When rhenium at the tungsten position in tungstenite (tungsten disulfide) [P6₃/mmc, hexagonal] is calculated with DD-RSH-CAM (remark: spin-orbit coupling matters here, and is left out; less sure for a partly filled d or f shell), the transition level above valence band (+1/0) is 1.06 eV, the transition level below conduction band (+1/0) is 0.56 eV, the transition level above valence band (0/-1) is 1.45 eV and the transition level below conduction band (0/-1) is 0.17 eV.
We ran r2SCAN on tantalum at the yttrium position in trigonal yttrium oxyfluoride and found that its distance from the Ta atom to its nearest neighbour, O (charge +2) is 1.90 Å, its displacement of the Ta atom from the lattice site (charge +2) is 0.20 Å, its distance from the Ta atom to its nearest neighbour, O (charge +1) is 1.96 Å, its displacement of the Ta atom from the lattice site (charge +1) is 0.20 Å, its distance from the Ta atom to its nearest neighbour, O (charge 0) is 2.15 Å and its displacement of the Ta atom from the lattice site (charge 0) is 0.06 Å.
When the gas-phase dissociation AlF3(SMe2) → AlF2(SMe2) + F is calculated with B2GP-PLYP-D3(BJ)//ωB97X-D3(BJ) (remark: not checked against measurements), the bond dissociation energy at 0 K is 7.00 eV.
When the reaction O-H* + Hf(MeCp)2Me(OMe) → O-Hf(MeCp)2Me* + MeOH (Hf(MeCp)2Me(OMe) = methoxo(methyl)bis(methylcyclopentadienyl)hafnium) at a full inhibitor layer of bis(dimethylamino)dimethylsilane (bound by SiMe2(NMe2)2 + H* → SiC4H12N* + C2H7N; 1.7 per nm²), less one molecule per cell, on a-HfO₂ (6.7 OH/nm²) (in-plane cell area 1.19 nm²) is calculated with rev-vdW-DF2//r2SCAN+rVV10 (remark: not checked against measurements; one patch of a glass that a learned potential made), the transition-state energy (relative to the separated reactants) is -0.11 eV, the activation barrier (from the adsorbed state) is 1.11 eV, the shift of the transition-state energy by the inhibitor (inhibited less uninhibited surface, each at its best site) is 0.37 eV and the reaction energy (from the separated reactants to the separated products) is -0.03 eV.